Simulation summary

Task: estimate the CCSD(T)//PBE0-D3(BJ) result for the gas-phase reaction InF(OH)2 → In(OH)2 + F (remark: not checked against measurements).
Answer: BDE at 298 K 447.1 kJ/mol

Task: estimate the HSE06+rVV10 on r2SCAN+rVV10 geometries result for an W adatom on suspended graphene containing a divacancy (DV) (remark: not checked against measurements; assumes that the spin changes freely; leaving the opening costs more).
Answer: barrier to cross the sheet from its landing position 1.37 eV

Q: What does LAK on r2SCAN geometries give for diamond-cubic Ge (Fd-3m) with 3.12% of its atoms replaced by Bi (1.4×10²¹ cm⁻³) (periodic charge-neutral doping, pristine r2SCAN lattice constants, SOC not included, using the L-valley conduction band edge) (remark: the same calculation in HSE06 missed its lab check)?
A: The calculated dopant-induced band-gap change ΔE$_g$ between host-derived band edges is -0.081 eV.

Task: estimate the rev-vdW-DF2//r2SCAN+rVV10 result for the reaction O-[C2H5]* + MoCl5 → O-MoCl4* + [C2H5]Cl at a full inhibitor layer of iodoethane (bound by EtI + H* → C2H5* + HI; 4.5 per nm²), less one molecule per cell, on amorphous Al$_2$O$_3$ surface with an OH density of 7.2 nm⁻² (slab cell with a surface area of 1.11 nm²) (remark: not checked against measurements; one patch of a glass that a learned potential made; the slab has a lower form).
Answer: transition-state energy relative to the separated reactants 0.56 eV, energy barrier with respect to the adsorbed state 1.18 eV, E(adsorbed products) − E(separated reactants) -1.80 eV and ΔE$_r$ for non-interacting reactants going to non-interacting products -1.51 eV

Task: estimate the r²SCAN result for an O atom (bonded to 4 In; 3.35 Å from the defect) at an O vacancy (charge +2; the missing O was bonded to 4 In and 1 Ga; nearest metals Ga at 2.2 Å, In at 2.2 Å, In at 2.4 Å, In at 2.5 Å and In at 2.6 Å) in amorphous indium gallium oxide with an atomic In:Ga ratio of 3:1 (remark: not checked against measurements; a learned potential made the glass; includes a lasting rearrangement of the glass; without the cell's charged background, about 0.2 eV higher per unit of positive charge; with the core hole its sign may differ).
Answer: ΔE$_B$(O 1s, initial state) with respect to the pristine-film O average 0.34 eV and O 1s binding energy shift in the initial-state approximation, relative to the same atom without the defect 0.23 eV

Task: estimate the HISS + one-dimensional multiphonon theory with HSE06 coupling result for a phosphorus substitutional on nitrogen (P$_\text{N}$) in β-Si$_3$N$_4$ (N sublattice position coordinated by 3 Si atoms, mean separation 1.74 Å, total spin magnetization 1 μB (charge state -1), 0 μB (charge state -2), metastable state of the -1 defect) (remark: one charge is never the lowest (negative U); depends on where the coupling is taken; such values missed their lab check badly, and real capture can be far faster).
Answer: electron capture cross section by direct multiphonon emission at 300 K for the defect in charge state -1 5.7e-19 cm²

Task: estimate the r2SCAN with semicore states result for a Ga atom (bonded to 4 O at 1.81 to 1.92 Å) in amorphous InGaZnO$_4$ generated with a cooling rate of 3 K/ps (melt-quench model no. 1, without defects) (remark: such values missed their lab check; a learned potential made the glass; the sign means little, as η is near 1).
Answer: ⁷¹Ga NMR quadrupolar coupling parameter C_Q 15.1 MHz

Q: What does CCSD(T)//PBE0-D3(BJ) give for the gas-phase reaction CoCp2 → CoCp + Cp (remark: not checked against measurements; a ground state's spin is unsure; a large T1 diagnostic; the program warned about an electronic state)?
A: The BDE at 298 K is 428.8 kJ/mol.

Q: What does CCSD(T)//ωB97X-D3(BJ) give for gaseous Si(OH)(OEt) (name: ethoxo(hydroxo)silicon) (remark: not checked against measurements)?
A: The vertical IE is 9.36 eV and the adiabatic ionisation energy is 8.72 eV.

Task: estimate the scalar-relativistic PBE0 result for the chlorine–rhenium neutral-atom pair in isolation (lowest electronic state found, head-on collision, vs. center-of-mass energy) (remark: not checked against measurements).
Answer: minimum interatomic separation R$_{min}$ in a collision at 300 eV 0.828 Å, minimum interatomic separation R$_{min}$ in a collision at 1000 eV 0.592 Å and minimum interatomic separation R$_{min}$ in a collision at 3000 eV 0.419 Å

Q: What does HSE06 on r2SCAN geometries give for an In atom (bonded to 5 O; 3.61 Å from the defect) at an O vacancy (charge 0; the missing O was bonded to 2 In and 1 Ga; nearest metals In at 1.7 Å, In at 1.8 Å, Ga at 2.2 Å, In at 3.6 Å and Zn at 3.8 Å) in amorphous phase of In-Ga-Zn-O with 10:1:1 cation stoichiometry (remark: such values missed their lab check, which had only other elements; a learned potential made the glass; it may ionize in a larger cell)?
A: The quadrupole coupling constant C_Q of ¹¹⁵In is -135 MHz.

Q: What does HISS give for a Si vacancy near the interface of SiO2 on Si(110) (1.0 Å into the Si from interface 1, at a site bonded to 1 O + 3 Si) (remark: one site in one model; includes a wider rearrangement of the stack; not converged with the cell's size; the same calculation in HSE06 missed its lab check)?
A: The effective correlation energy U for defect charge q = +1 is 0.46 eV.